| Formula | Case | Method | Remark | Result |
|---|---|---|---|---|
| reaction Al(CH$_{3}$)$_{3}$Cl* + Rh(PF$_{3}$)$_{2}$* → Rh(CH$_{3}$)(PF$_{3}$)$_{2}$* + Al(CH$_{3}$)$_{2}$Cl* on the Al/Rh-terminated RhAl(110) surface | - | harmonic transition-state theory on optB88-vdW//rev-vdW-DF2 | the same calculation in rev-vdW-DF2 missed its lab check on barriers; a pose with a barely broken bond is lower; only an estimate, as no saddle converged; further bonds break past the saddle | log10 of the forward reaction rate per site in s⁻¹ at unit coverages and 200 °C -1.0; log10 of the forward reaction rate per site in s⁻¹ at unit coverages and 300 °C 1.4; log10 of the forward reaction rate per site in s⁻¹ at unit coverages and 400 °C 3.1 |
| oxygen-deficient m-HfO$_{2}$, S.G. P21/c, 3.12% of the oxygen sublattice vacant without charge compensation | no applied stress or strain, modeled with a Hf$_{32}$O$_{62}$ cell | HSE06 on r2SCAN+rVV10 geometries | not checked against measurements | energy above the polar orthorhombic phase (Pca2_1) -60.4 meV per formula unit |
| ferroelectric orthorhombic (Pca2_1) ZrO$_{2}$(001) sandwiched between short-circuited Si-terminated CoSi$_{2}$(001) electrodes | 8 cation planes thick, fluorite-type CoSi2 strained to fit the film, abrupt single-domain model, polarization counted from cubic fluorite, planes counted from the interface that the polarization points away from | r2SCAN+rVV10 | not checked against measurements | layer-averaged cation Bader charge (cation layer 7) 2.67 e; layer-averaged cation Bader charge (cation layer 8) 2.30 e |
| gas-phase reaction WF6 + SiF(OH)(OSiH3)2 → W(OSiF(OSiH3)2)F5 + HF | second reactant: a molecular model of a silanol beside a fluoride; surface modeled: silica | ωB97X-D3(BJ) | - | length of the new tungsten–oxygen bond in the first reaction product 1.83 angstrom; Mayer bond order (MBO) of the newly formed W–O bond in the first product 1.23; net atomic charge of W in the first product by Hirshfeld partitioning 0.98 e; H-F bond length in the second product (bond formed by the reaction) 0.93 angstrom; MBO of the newly formed H–F bond in product 2 0.97 |